Simulation summary

* bare α-quartz SiO2(0001), closed by siloxane bridges, band of the rock of CH3 bonded to N (mixed with the rock of CH3 bonded to C; rock of CH2 bonded to C and N; the lower in wavenumber of 2 such; 7 modes per cell) at the reacting site after the step Hf(NEtMe)4 → Hf(NEtMe)3* + NEtMe*, 1.4 nm² cell: r²SCAN+rVV10 (remark: the product may have lower forms) contribution of the assigned motion to the band 50 %